First-principles data

Q: What does PET-OMat-S+D3(BJ) (machine-learned potential) give for In substituting for Sr in Sr3ScRhO6 (space group R-3c) (1 in 12)?
A: The substitutional energy is 4.85 eV.

Task: estimate the DFT-r2SCAN result for Pt substituting for Ti in cubic SrTiO3 (space group Pm-3m) (1 in 8).
Answer: lattice constant a 3.918 Å, average of the 6 shortest interatomic distances from the doping site 1.989 Å and relative change in volume per atom 0.389 %

Q: What does HSE06+D3(BJ) give for a nanosheet of Nb2Mo3S7Se3 (space group No. 8) (number of layers: 1)?
A: The theoretical Eg is 0.55 eV.

Q: What does DFT-r2SCAN give for the (10-11) facet of Ni2H (space group No. 164) (d_slab = 9.6 Å)?
A: The magnetization M is 0.31 μ_B/atom.

Task: estimate the DFT (LDA) result for a sheet of Zr2TiS4Se2 (space group Cm) (1 layer).
Answer: E_vac − E_CBM 5.64 eV

Q: What does DFT-HSE06 give for the (11-20) facet of Mg4Pt2GaSi (space group No. 187) (d_slab = 8.6 Å) (remark: doubtful: it includes the strain energy of another functional's geometry)?
A: The E_surf is 1.21 J/m2.

Q: What does r2SCAN+rVV10 give for Cu2ZrSSeTe (space group C2/m)?
A: The effective mass of electrons is 0.97 m_0.

Task: estimate the SevenNet-0 (machine-learned potential) result for Li substituting for Ag in Au3Ag (space group Cmmm) (1 in 8).
Answer: substitutional energy -1.11 eV